Simulation summary

DFT (r2SCAN) run on Lu₂Pd₂Sn (P4/mbm, #127) finished: formation energy = -0.94 eV/atom
DFT (r2SCAN) run on SmBi₃O₆ (P2₁/c, #14) finished: volume = 17.5 Å³/atom
DFT (r2SCAN) run on Ba₈Sr₇CdTi₁₆O₄₈(001) surface (I4mm, #107), another termination (remark: may be polar) finished: surface energy = 1.05 J/m2
DFT (r2SCAN) run on Tm7Ta8MnC16 (P-1) finished: bulk modulus = 220 GPa
DFT (r2SCAN) run on Cu₂ZnSiSeS₃ (P1, #1) finished: volume = 18.7 Å³/atom
r2SCAN+rVV10 run on Sc6Ga2O (P-3m1) finished: density = 4.28 g/cm³, energy above competing phases = 15 meV/atom, cohesive energy = 4.90 eV/atom, states at Fermi level = 0.52 per eV per atom
DFT (r2SCAN) run on Ho₅TeS₄ (R3̄m, #166) finished: bulk modulus = 97 GPa
DFT (r2SCAN) run on CdSnGeAsP(110) surface (P1, #1) finished: surface energy = 0.61 J/m2
r2SCAN+rVV10 run on BaRhSn₄ (Cmcm, #63) finished: volume = 25.6 Å³/atom
r2SCAN+rVV10 run on Nb₅S₈(0001) surface (P312, #149) finished: surface energy = 0.23 J/m2
the study of a defect (r2SCAN, against HSE06's band edges) run on GaAlSbAs (R3m, #160), nickel in an interstitial position (Niᵢ) finished: defect's formation energy in mid-gap, under the growth that favours it = 1.44 eV, interstitial's formation energy in mid-gap, from its element = 0.89 eV
DFT-PBEsol run on Ta₃Rh(321) surface (Pm3̄n, #223) finished: surface energy = 3.07 J/m2